## monoclinic Lu4O3S3 (space group Cm)
PBE results
theoretical VBM–CBM gap: 1.91 eV

## tetragonal Ba3ZrOsO7 (space group I4mm)
SevenNet-0 (machine-learned potential) results
C44: 37.43 GPa
Poisson's ratio (Voigt–Reuss–Hill average): 0.308
polycrystalline longitudinal sound velocity: 4.953 km/s
polycrystalline transverse sound velocity: 2.607 km/s
Debye temperature derived from elastic moduli: 345.2 K

## tetragonal MoAl3 (space group P4/mmm), fixed CoAl3 cell
r²SCAN results
average DOS within approximately ±0.2 eV of the Fermi level: 0.450 states/eV per atom
Fermi velocity averaged over the Fermi surface: 5.942 10⁵ m/s

## orthorhombic SnGeSi4 (space group Imm2), (001)-plane biaxial strain: -0.75%
GFN1-xTB (tight binding) results
wavenumber of the lowest-lying optical phonon at the Brillouin zone centre (negative if imaginary): 49.88 cm⁻¹